DFT results

[MACE-MPA-0 (machine-learned potential)] InGa3Sb3As [Amm2], neutral point defect Cu_i, 32-atom cell, from the pure elements: ΔEf = 0.98 eV
[GGA-PBE] ordered Hf0.5Ti0.5C [R-3m], neutral point defect Hf_Ti, 28-atom cell, from the pure elements: ΔEf = -0.11 eV
[MACE-MPA-0 (machine-learned potential)] A-Gd2O3, neutral point defect H_i, 30-atom cell, O-rich: ΔEf = 0.42 eV
[PET-OMAD-S (machine-learned potential)] PbS2 [I4/mcm], neutral Pb vacancy, 24-atom cell, S-rich: ΔEf = 0.50 eV
[MACE-MPA-0+D3(BJ) (machine-learned potential)] InCu7O4 [C2/m], neutral Cu vacancy (site 4 of 4), 24-atom cell, from the pure elements: ΔEf = 0.01 eV
[r²SCAN] ordered Sn0.5Ge0.5O2 [Pnc2], neutral point defect Ge_Sn, 24-atom cell, from the pure elements (remark: doubtful: it includes the strain energy of another functional's geometry): ΔEf = 0.43 eV
[r²SCAN] MoPtNi intermetallic [Imm2], neutral point defect Mo_Ni, 27-atom cell, from the pure elements: ΔEf = 1.08 eV
[GGA-PBEsol] ordered Sn0.375Si0.625 [Cmm2], neutral point defect Va_Si (site 3 of 3), 32-atom cell, Si-rich: ΔEf = 1.53 eV